First-principles data

monoclinic Ti₄PbSiN₂ [P2/m] by rev-vdW-DF2 (remark: doubtful: it includes the strain energy of another functional's geometry) → energy of formation -1.1 eV/atom
monoclinic In₂AlP₂As [Cm] by RPA@r2SCAN → energy of formation -0.5 eV/atom
tetragonal Ta₂W₂Cu [I4/mmm] by optB88-vdW (remark: doubtful: it includes the strain energy of another functional's geometry) → energy of formation 0.1 eV/atom
trigonal Hf₄NbSe₅Te₅ [P3m1] by r2SCAN+rVV10 → energy of formation -1.1 eV/atom
Y4RuNi3 [I4/mmm], I4/mmm order with 50% unlike pairs by HSE06 (remark: doubtful: it includes the strain energy of another functional's geometry) → energy of formation -0.4 eV/atom
Cd2Ge3 [C2/m] by PET-OMat-S (machine-learned potential) → energy of formation 0.2 eV/atom
CoPd2RuGe8 [C2] by PBEsol → energy of formation -0.3 eV/atom
C4H7BrINS2 [Cc] by HSE06 → energy of formation -0.2 eV/atom
orthorhombic MnCr₆Ga₆ [Immm] by PBEsol → energy of formation 0.1 eV/atom
orthorhombic EuPtAl₂ [Cmcm] by PBEsol → energy of formation -0.9 eV/atom
Al6C3N2 [R-3m] by SCAN+rVV10 → energy of formation -0.7 eV/atom
tetragonal TaCu [P4/mmm] by RPA@r2SCAN (remark: doubtful: it includes the strain energy of another functional's geometry) → energy of formation 0.2 eV/atom
Sc2InTe [P63/mmc] by HSE06 → energy of formation -0.8 eV/atom
rhombohedral Zr₂GaB [R3̄m] by optB88-vdW (remark: doubtful: it includes the strain energy of another functional's geometry) → energy of formation -0.5 eV/atom
rhombohedral Mg₃HgZn₃O₇ [R3m] by WC (remark: doubtful: it includes the strain energy of another functional's geometry) → energy of formation -1.8 eV/atom
tetragonal Mg₃WAu₁₂ [P4/mmm] by HSE06 (remark: doubtful: it includes the strain energy of another functional's geometry) → energy of formation -0.1 eV/atom
rhombohedral C₃Ge₃Si₂ [R3m] by vdW-DF (remark: doubtful: it includes the strain energy of another functional's geometry) → energy of formation 1.0 eV/atom
tetragonal V₂InGe [P4/mmm] by PBEsol → energy of formation 0.0 eV/atom
tetragonal MnNi₆Hg [P4/mmm] by r2SCAN → energy of formation 0.0 eV/atom
trigonal Si₃NbHf₂N₆ [P3m1] by PBEsol → energy of formation -0.9 eV/atom
monoclinic SrP [C2/m] by WC → energy of formation -1.0 eV/atom
WIn2OF5 [I4mm] by r2SCAN → energy of formation -2.2 eV/atom
Hf2ZrGeO8 [Cmmm] by r2SCAN → energy of formation -3.3 eV/atom
trigonal Mo₃IrPtAl₃ [P3], P3 configuration, 50% heteroatomic pairs by MACE-MPA-0 (machine-learned potential) → energy of formation -0.3 eV/atom
VGa2 [Fddd] by LDA (remark: doubtful: it includes the strain energy of another functional's geometry) → energy of formation 0.0 eV/atom
orthorhombic Cu₂Au₂In₃Sn [Pmm2] by LDA (remark: doubtful: it includes the strain energy of another functional's geometry) → energy of formation 0.0 eV/atom
orthorhombic CuInSnSe₄ [Imma] by PBEsol → energy of formation -0.4 eV/atom
tetragonal In₅SiS₄ [I4/m] by r2SCAN → energy of formation -0.5 eV/atom
monoclinic Mn₂Pt₂Ni₅ [C2/m] by MACE-MPA-0 (machine-learned potential) → energy of formation -0.1 eV/atom
orthorhombic SrCa₃Ir₂Ag₂N₂ [Pmma] by HSE06 (remark: doubtful: it includes the strain energy of another functional's geometry) → energy of formation -0.5 eV/atom
MnCo2Ni [P4/mmm] by RPA@PBEsol (remark: doubtful: it includes the strain energy of another functional's geometry) → energy of formation 0.1 eV/atom
trigonal In₆NP₄As [P3m1] by MACE-MPA-0 (machine-learned potential) → energy of formation -0.1 eV/atom